Simulation summary

Crystal & Space group & Case & Functional & BEEF-vdW energy relative to the mixture of competing phases [meV per atom] \\
\hline
cubic MoZn3 & Pm-3m & compare: mixture & BEEF-vdW against the same mixture relaxed again & -1 \\